Simulation summary

| compound | symmetry | system | functional | remark | result |
|---|---|---|---|---|---|
| In5Al2Sb7 | Imm2, #44 | neutral Sb-site vacancy (site 2 of 4), 28-atom cell, from the pure elements | DFT-HSE06 | doubtful: it includes the strain energy of another functional's geometry | formation enthalpy 3.48 eV |
| MnCo4Ni8 | C2/m, #12 | (100) surface plane, 3.9 Å film | DFT-PBEsol | - | DOS within ~0.2 eV of E_F 1.613 states/eV per atom; spin polarization ratio near the Fermi energy -65.98 %; highest spin moment of any atom 2.922 μB |
| Nb2W2S7Te | P3m1 | neutral O interstitial, 36-atom cell | HSE06+D3(BJ) | - | DOS within ~0.4 eV of E_F 0.282 states/eV per atom |
| Ta5Au | Cmmm, #65 | (100) surface plane, 3.4 Å film | HISS | - | computed band gap E_g 0.00 eV |
| KIBr2 | R-3m, #166 | neutral Br-site vacancy, 28-atom cell | r²SCAN+D3(BJ) | - | total spin moment per cell 1 μB; highest spin moment of any atom 0.467 μB |
| Rh2CuAl | P4/mmm, #123 | Hg atom occupying an Al lattice site, 1 in 8 | AM05 | - | DOS within ~0.4 eV of E_F 0.882 states/eV per atom |
| Au4InP10 | R3m, #160 | - | DFT-r2SCAN | - | cell parameter a 7.376 Å; lattice constant c 18.51 Å |
| Ti3Ta3Si4 | C2 | In substituting for Si (site 3 of 3), 1 in 12 | DFT-HSE06 | - | DOS within ~0.4 eV of E_F 0.293 states/eV per atom |
| MgCd3SeTe3 | P3m1 | (11-20) surface, 4.5 Å film | SevenNet-0 (machine-learned potential) | - | surface energy per unit area 0.16 J m⁻² |
| Cd3PtAu2 | P4/mmm | - | SCAN | - | DOS within ~0.4 eV of E_F 0.292 states/eV per atom |
| BeHg3S4 | I-42m | (100) surface, 14.0 Å film | DFT-HSE06 | - | VBM depth below vacuum 6.95 eV |
| Sr2PtAl | R3m, #160 | (11-20) surface plane, 4.3 Å film | DFT-HSE06 | doubtful | DOS within ~0.2 eV of E_F 0.455 states/eV per atom |
| IrRh2Ni2Al5 | P4/mmm, #123 | - | PET-OMat-S (machine-learned potential) | - | frequency of the lowest Γ-point optical mode (negative values denote imaginary frequencies) 68.76 cm⁻¹ |
| Ti3Fe2Ga | P4/mmm, #123 | (101) surface plane, 8.3 Å film | DFT-r2SCAN | - | average distance from each atom to its closest neighbor 2.475 Å; geometric slab thickness excluding atomic radii 6.968 Å; minimum nearest-neighbour distance 2.287 Å |
| Sr2CaAu4Ga3 | P-4m2, #115 | neutral Ca self-interstitial, 30-atom cell | r²SCAN+SOC | - | DOS within ~0.4 eV of E_F 0.449 states/eV per atom |
| ordered Ge0.9Si0.1 | I-4, #82 | neutral Ge-on-Si antisite, 40-atom cell | DFT-HSE06 | - | computed width of the largest electronic gap close to E_F 0.859 eV; computed ε(lowest unoccupied) − ε(highest occupied) 0.859 eV |
| BaAg3Sb2 | C2/m, #12 | (100) surface plane, 7.9 Å film | r²SCAN+SOC | - | DOS within ~0.2 eV of E_F 0.195 states/eV per atom |
| Fe2Co3Ga | P-3m1, #164 | - | DFT-PBEsol | - | cell volume per atom 11.1 Å^3/atom |
| Nb3N | Pnma, #62 | (100) surface plane, 8.2 Å film | DFT-r2SCAN | - | E_vac − E_F 3.62 eV |
| SrLaSi3 | Cmcm | neutral Si interstitial, 30-atom cell | DFT-PBEsol | - | DOS within ~0.4 eV of E_F 0.520 states/eV per atom |
| Au3In2Sb | C2/m, #12 | neutral Sb-on-Au antisite (site 2 of 2), 36-atom cell, from the pure elements | DFT-PBEsol | doubtful | formation enthalpy 0.94 eV |
| Pb2CdO2Cl2 | C2/m | - | B3PW91 | - | computed band gap E_g 3.74 eV |
| TaNb6MoC4 | P3m1 | neutral Nb-on-Mo antisite, 48-atom cell, from the pure elements | r²SCAN+SOC | doubtful: it includes the strain energy of another functional's geometry | formation enthalpy -0.64 eV |
| TiTa2Si2 | P4/mbm, #127 | (100) surface plane, 13.2 Å film | DFT-HSE06 | - | E_vac − E_F 4.25 eV |